ZnCd3Te4 in P3m1 by PBEsol => Debye temperature from elastic constants 169.0 K
NbRh2Hg in I4/mmm by PBEsol => Debye temperature from elastic constants 342.4 K
In3GaP2Sb2 in Pmm2 by PET-MAD-S 1.6 (machine-learned potential) => Debye temperature from elastic constants 245.7 K
InGaAl2Sb4 in Pmm2 by PET-MAD-S 1.6 (machine-learned potential) => Debye temperature from elastic constants 237.8 K
SrMo2O4 in I41/amd by PBEsol => Debye temperature from elastic constants 350.6 K
Ni5ZnAl2 in Cmmm by PBEsol => Debye temperature from elastic constants 521.1 K
ordered W0.5Mo0.5Pt in P4/mmm by PBEsol => Debye temperature from elastic constants 396.0 K
RbKLi2Se2 in P4mm by PBEsol => Debye temperature from elastic constants 240.1 K
La2Co2NiPtAs4 in C222 by r2SCAN (remark: doubtful) => Debye temperature from elastic constants 276.4 K
Ag2Al2SSe3 in C2 by LDA => Debye temperature from elastic constants 237.5 K
MgCdZn3O5 in R3m by PBEsol => Debye temperature from elastic constants 352.0 K
Ba3Ga2O6 in I4/mmm by PBEsol => Debye temperature from elastic constants 368.2 K